Calculated properties

Calculations on CdHg₂SeTe₂ [P3m1] with LDA yield an atomic volume of 30.7 A^3/atom.
With HSEsol, we obtain for MnAlSbS [R3m] (remark: not the ground state) a calculated E_gap of 1.20 eV.
With GAM, we obtain for C₇H₁₀O₅ [P1] (remark: doubtful) a CBM effective mass of 5.15 m_e.
Calculations on Ni₈CoFe₃ [Cmmm] with PET-OMat-S (machine-learned potential) yield an enthalpy of formation of -0.08 eV per atom.
With B1WC, we obtain for Cd₂Mg₂SSe₂Te [Amm2] a calculated Eg^dir of 1.915 eV.
Calculations on W₃Zr₂Nb₃ [Immm] (applied [100]–[001] shear of +2.4%) with PBEsol yield a near-Fermi-level density of states (DOS, window half-width ≈ 0.2 eV) of 1.071 states/eV per atom, a total energy per atom referenced to zero strain of 1.582 meV per atom and a shear stress σs of 1.215 GPa.
With rev-vdW-DF2, we obtain for NbGeC2 [P3m1] (+2% biaxial strain in the (0001) plane, other dimensions held) a near-Fermi-level density of states (DOS, window half-width ≈ 0.4 eV) of 0.333 states/eV per atom.
Calculations on Fe₄ReV [F-43m] with vdW-DF2 yield a near-Fermi-level density of states (DOS, window half-width ≈ 0.2 eV) of 1.657 states/eV per atom, a spin polarization near the Fermi level of 5.81 % and a largest local spin magnetic moment μ_spin of 1.296 μ_B.